1. Nb5N6(0001) (P6_3/mcm, No. 193): r2SCAN surface energy 2.26 J/m2
2. Hf2Ge(112) (I4/mcm, No. 140): r2SCAN surface energy 2.12 J/m2
3. Rb2CrO4 (Pnma), (001) surface, no spin: r2SCAN surface energy 0.24 J/m2
4. Cr7Se8 (C2/m), (42-3) surface: r2SCAN surface energy 0.56 J/m2
5. NaAgTe (Pnma), (210) surface: r2SCAN+rVV10 surface energy 0.45 J/m2
6. LiSr8 (I4/mmm), (301) surface: r2SCAN surface energy 0.37 J/m2
7. ReZr5Ba24O36(11-20) (P-3, No. 147): r2SCAN surface energy 0.65 J/m2
8. Mg2ZrIr3 (Cmmm), (010) surface: r2SCAN surface energy 2.06 J/m2
9. InMgCuTe3(112) (Cm, No. 8): r2SCAN surface energy 0.37 J/m2
10. Mo8Zr3HfO32(111) (C2, No. 5): r2SCAN surface energy 0.65 J/m2
11. IrMg3O6(21-34) (R-3, No. 148): r2SCAN surface energy 1.39 J/m2
12. Ta3HfSi2(111) (Fmm2, No. 42): r2SCAN surface energy 2.61 J/m2
13. Bi2LiNa(100) (P4/mmm, No. 123): r2SCAN surface energy 0.38 J/m2
14. MgNi2 (Fd-3m), (111) surface: r2SCAN+rVV10 surface energy 2.07 J/m2
15. Ti5O2(510) (C2/c, No. 15): r2SCAN surface energy 1.98 J/m2
16. Ge3Si(101) (P-4m2, No. 115): r2SCAN+rVV10 (remark: may be polar) surface energy 1.42 J/m2
17. SnHgCu2Te3S(001) (Cm, No. 8): r2SCAN+rVV10 surface energy 0.43 J/m2
18. RuCr7Nd8O24(021) (P-1, No. 2): r2SCAN+U surface energy 1.59 J/m2
19. Ti4ZnN2 (Cmcm), (011) surface: r2SCAN surface energy 2.23 J/m2
20. CaSiP2(103) (P4_12_12, No. 92): r2SCAN (remark: perhaps lowered by a distortion) surface energy 0.77 J/m2
21. Hg4TeSe3(120) (Pmn2_1, No. 31): r2SCAN surface energy 0.13 J/m2
22. SnHPO4(11-1) (P2_1/c, No. 14): r2SCAN+rVV10 surface energy 0.44 J/m2
23. InBa3N(010) (C2/m, No. 12): r2SCAN surface energy 0.44 J/m2
24. tausonite (TiSrO3), (110) surface plane: r2SCAN surface energy 1.22 J/m2
25. Laves phase Ni3Ti2Si(10-11), nonmagnetic calculation: PBEsol surface energy 2.51 J/m2
26. MoAl15Y16O48(120) (P-1, No. 2): r2SCAN surface energy 1.65 J/m2
27. Al2PtNi(102) (P4/mmm, No. 123), nonmagnetic calculation: r2SCAN surface energy 1.40 J/m2
28. Ni3PtGe4 (P21/m), (102) surface, no spin: r2SCAN surface energy 1.39 J/m2
29. zircon VGdO4(310): r2SCAN+U surface energy 0.77 J/m2
30. MgSr3Ge2O8(001) (C2/c, No. 15): r2SCAN (remark: may be polar) surface energy 2.01 J/m2
31. SbTe2(20-3) (C2/m, No. 12): r2SCAN+rVV10 (remark: may be polar) surface energy 0.39 J/m2
32. Sc3Ni2Al4 (P-6), (11-21) surface, no spin: r2SCAN surface energy 1.65 J/m2